Bi₂Nb₈O₇ (I4/mmm); DFT-r2SCAN; magnetic moment 0.00 μB/atom
FeTeO₃ (Pnma); r²SCAN+U; magnetic moment 0.00 μB/atom
Na₂InGaSn₄ (P2₁); r²SCAN+rVV10; magnetic moment 0.00 μB/atom
GeSi11C12 (P-4m2); DFT-r2SCAN; magnetic moment 0.00 μB/atom
Rb₅CuAs₂ (P6₃/mmc); r²SCAN+rVV10; magnetic moment 0.00 μB/atom
L12 ZrIr₃ (Pm3̄m); DFT-r2SCAN; magnetic moment 0.00 μB/atom
HgGeSe₃ (P222₁); r²SCAN+rVV10; magnetic moment 0.00 μB/atom
BaBe₃O₄ (P6̄2c); DFT-r2SCAN; magnetic moment 0.00 μB/atom
Ni₄(SeO₃)₂ClF₃ (Pc); DFT-r2SCAN; magnetic moment 0.00 μB/atom
AgHgGaSe₃ (C222₁); r²SCAN+rVV10; magnetic moment 0.00 μB/atom
BaCdZnSb₂ (Pnma); HSE06+D3; magnetic moment 0.00 μB/atom
NiZnGa (Cmcm); DFT-r2SCAN; magnetic moment 0.00 μB/atom
BaCdSbF (P4/nmm); r²SCAN+rVV10; magnetic moment 0.00 μB/atom
Zr₅Zn₂ (I4/mmm); DFT-r2SCAN; magnetic moment 0.00 μB/atom
Ba₄NiFeRe₂O₁₂ (R3̄m); DFT-r2SCAN; magnetic moment 0.00 μB/atom
Mg₂Mn(CN₂)₃ (P3̄m1); DFT-r2SCAN; magnetic moment 0.00 μB/atom
BaGa2H (P3m1); DFT-r2SCAN; magnetic moment 0.00 μB/atom
K₆NaGeVO₈ (P2₁); DFT-HSE06; magnetic moment 0.00 μB/atom
AgBi₃O₆ (P2₁/c); DFT-r2SCAN; magnetic moment 0.00 μB/atom
YNbB₄ (Pbam); DFT-r2SCAN; magnetic moment 0.00 μB/atom
Al₆Si₆B₇N₇Se₆ (P3); r²SCAN+rVV10; magnetic moment 0.00 μB/atom
Ca₂AlGeO₆ (P2₁/c); r²SCAN+rVV10 (remark: the magnetic order is undecided); magnetic moment 0.10 μB/atom
SrCu2SiTe4 (I-42m); DFT-HSE06; magnetic moment 0.00 μB/atom
Pb₂S₃ (R3̄m); vdW-DF-cx; magnetic moment 0.00 μB/atom